## MnCoGa2 [P4/mmm]
BEEF-vdW results
density of states N(E) averaged over approximately E_F ± 0.4 eV: 0.524 states/eV per atom
spin polarisation of the electronic states near the Fermi level: -17.72 %
largest single-site spin moment (m_max): 2.424 Bohr magnetons

## Re3SnS4Te4 [R3m], As substituting for Te (next to 2 Re and 1 Sn), 1 in 16
rev-vdW-DF2 results
density of states N(E) averaged over approximately E_F ± 0.4 eV: 0.411 states/eV per atom

## intermetallic Y2CoIn8 [Cmmm, #65], yttrium-site lutetium (LuY), 1 in 6
HSE06 results
density of states N(E) averaged over approximately E_F ± 0.4 eV: 0.332 states/eV per atom

## Si2C [Cm], N substituting for C (site 1 of 4), 1 in 12
LDA results
density of states N(E) averaged over approximately E_F ± 0.4 eV: 0.146 states/eV per atom

## intermetallic Ta4Mo2RuCo [R-3m, #166], molybdenum-site vanadium, 1 in 8
r²SCAN results
remark: doubtful
density of states N(E) averaged over approximately E_F ± 0.4 eV: 0.468 states/eV per atom
spin polarisation of the electronic states near the Fermi level: 25.50 %
M_tot per cell: 4.243 Bohr magnetons
largest single-site spin moment (m_max): 1.520 Bohr magnetons

## intermetallic Y5Ir3 [Cc, #9]
OFR2 results
density of states N(E) averaged over approximately E_F ± 0.4 eV: 0.705 states/eV per atom

## C1 N3 Nb1 W3 [P-6m2, #187], tungsten-site molybdenum (MoW), 1 in 9
r2SCAN+rVV10 results
density of states N(E) averaged over approximately E_F ± 0.4 eV: 0.337 states/eV per atom

## ordered Hf0.5Ti0.5Zr2N [C2/m, #12]
optB88-vdW results
density of states N(E) averaged over approximately E_F ± 0.4 eV: 0.702 states/eV per atom